compound & case & method & remark & O 1s binding energy shift in the initial-state approximation, relative to the O mean in the pristine film [eV] & ΔEB(O 1s, initial state) with respect to the same site in the defect-free cell [eV] \\
\hline
low-density amorphous structure of InGaZnO4 at 4.75 grams per cubic centimetre & O atom (neighbours Zn at 1.85 Å (which has 3 O), Zn at 1.93 Å (4 O), In at 2.04 Å (4 O); 2.91 Å from the defect) at an O vacancy (charge 0; the missing O was bonded to 1 In and 1 Ga; nearest metals In at 1.6 Å, Ga at 1.6 Å, In at 3.2 Å, Zn at 3.6 Å and Ga at 3.8 Å) & r2SCAN meta-GGA & not checked against measurements; a learned potential made the glass; with the core hole its sign may differ & 0.39 & 0.29 \\